Simulation summary

When an O atom (bonded to 1 In, 1 Ga and 1 Zn; to 1 In, 1 Ga and 2 Zn without the defect; 2.22 Å from the defect) at an O vacancy holding one H (charge +1; as H on metal; the missing O was bonded to 2 In and 1 Ga; nearest metals In at 2.0 Å, Ga at 2.0 Å, In at 2.1 Å, Ga at 3.0 Å and In at 3.5 Å) in amorphous InGaZnO4 of low density (5.24 g/cm³) is calculated with DFT (r2SCAN) (remark: such values missed their lab check; a learned potential made the glass; the sign means little, as η is near 1), the ¹⁷O quadrupolar coupling constant C_Q is -3.28 MHz and the η (EFG) is 1.